Calculations on the recoil ejection of SiH from the surface of Si(111), with one H on each top Si atom (kick along the outward normal to the group SiH as a whole, which has 3 Si-Si bonds to the surface and whose Si lies 1.50 Å below the highest atom, 1.15 nm² cell at 0 K, one trajectory after a recoil of 8.74 eV) with r2SCAN molecular dynamics yield a rise of the SiH (at 110.43 fs) of 3.51 Å.